First-principles data

compound & symmetry & functional & density of states within about 0.4 eV of the Fermi energy [states/eV per atom] \\
\hline
Sn3SiGe4 & Cm, monoclinic & HISS & 0.033 \\